We ran r²SCAN on CoAl [No. 221] (in hydrostatic tension) and found that its triaxial modulus 3B (three times the bulk modulus) is 600 GPa.